First-principles data

- tetragonal silver zinc lead telluride (Ag$_2$ZnPbTe$_4$) (No. 82): DFT-PBEsol DOS near E$_F$ (about ±0.2 eV) 0.226 states/eV per atom, modulus of rigidity (Hill average) 13.01 GPa, polycrystalline Young's modulus (Hill) 35.57 GPa, C$_{11}$ 55.31 GPa, C$_{12}$ 40.62 GPa, C$_{13}$ 39.13 GPa
- tetragonal Sr-Zn compound SrZn$_2$ (No. 129), at the lattice parameters of SrAl$_2$: DFT (LDA) DOS near E$_F$ (about ±0.2 eV) 0.705 states/eV per atom
- cubic hafnium silicide (Hf$_3$Si) (No. 221), at the lattice parameters of Ti$_3$Si: hybrid DFT (HSE06) DOS near E$_F$ (about ±0.2 eV) 0.665 states/eV per atom, mean magnitude of the group velocity on the Fermi surface 4.589 10⁵ m/s
- cubic Hf$_3$TaCN$_3$ (No. 221), at the lattice parameters of Hf$_3$ZrCN$_3$: DFT (LDA) DOS near E$_F$ (about ±0.2 eV) 0.301 states/eV per atom
- hexagonal lanthanum nickel germanide (La$_2$Ni$_3$Ge) (No. 187): MS0 DOS near E$_F$ (about ±0.2 eV) 0.659 states/eV per atom
- tetragonal magnesium tantalum nitride (MgTaN$_2$) (No. 141): SG4 DOS near E$_F$ (about ±0.2 eV) 0.215 states/eV per atom
- hexagonal hafnium zirconium ruthenium nitride (Hf$_2$ZrRuN$_4$) (No. 187): TM DOS near E$_F$ (about ±0.2 eV) 0.542 states/eV per atom
- orthorhombic titanium tantalum silicide (TiTa$_2$Si$_6$) (No. 21): DFT-PBEsol DOS near E$_F$ (about ±0.2 eV) 0.240 states/eV per atom, modulus of rigidity (Hill average) 145.9 GPa, polycrystalline Young's modulus (Hill) 346.1 GPa, Hill-averaged Poisson ratio 0.186, aggregate compressional wave velocity V$_P$ 7.076 km/s, polycrystalline transverse sound velocity 4.397 km/s
- trigonal vanadium oxide (V$_2$O) (No. 164): MS-B86bl DOS near E$_F$ (about ±0.2 eV) 0.650 states/eV per atom, mean magnitude of the group velocity on the Fermi surface 2.602 10⁵ m/s
- cubic Mg-Sc-Au compound MgSc$_2$Au (No. 225): r2SCAN-L DOS near E$_F$ (about ±0.2 eV) 0.736 states/eV per atom, mean magnitude of the group velocity on the Fermi surface 3.547 10⁵ m/s
- orthorhombic Fe-Au compound FeAu$_5$ (No. 65): DFT (r2SCAN) DOS near E$_F$ (about ±0.2 eV) 0.430 states/eV per atom, spin polarization near the Fermi level -41.73 %, maximum local spin moment 3.426 Bohr magnetons
- tetragonal Pt-Ag compound Pt$_8$Ag (No. 139): vdW-DF3-opt1 DOS near E$_F$ (about ±0.2 eV) 1.506 states/eV per atom
- tetragonal AgCu$_2$SbTe$_4$ (No. 121), (110) in-plane biaxial strain of +1.5%: M11-L DOS near E$_F$ (about ±0.2 eV) 0.087 states/eV per atom
- monoclinic BaAu$_2$SiTe$_3$Se (No. 8), at the lattice parameters of BaAg$_2$SiTe$_3$Se: DFT-PBEsol DOS near E$_F$ (about ±0.2 eV) 0.051 states/eV per atom
- tetragonal Au-Ag-Ni-In compound Au$_2$AgNiIn$_2$ (No. 115): DFT (r2SCAN) DOS near E$_F$ (about ±0.2 eV) 0.493 states/eV per atom
- orthorhombic Ba-Ca-Ag-Sn compound BaCaAg$_2$Sn$_2$ (No. 44), (100) plane strained biaxially by -2.25%, remaining dimensions unchanged: r2SCAN+SOC DOS near E$_F$ (about ±0.2 eV) 0.273 states/eV per atom, elastic strain energy 9.255 meV atom⁻¹, mean in-plane stress (negative in compression) -2.518 GPa